First-principles data

EtNH2 adsorbed on Ru(0001), with a full layer of H in fcc hollows (coverage 0.99 per nm², intact) was studied in r2SCAN+rVV10, where its shortest N-Ru bond length between adsorbate and surface equals 2.38 Å.